First-principles data

1L-Bi2Se3 contacted by Nb2CS2; r2SCAN+rVV10 with HSE06 band edges (remark: this method failed a lab check: a barrier's change between two contacts, against spectra); hole barrier 0.842 eV
Y3Pt deposited on amorphous HfSiO4; r2SCAN with HSE06 band edges (remark: a learned potential made the glass; doubtful); hole barrier 5.07 eV
Pd deposited on amorphous Al2O3; r2SCAN with HSE06 band edges (remark: a learned potential made the glass; doubtful); hole barrier 3.34 eV
4H-SiC with an amorphous TiZrO4 overlayer; r2SCAN with hybrid band edges (remark: a learned potential made the glass); hole barrier 2.06 eV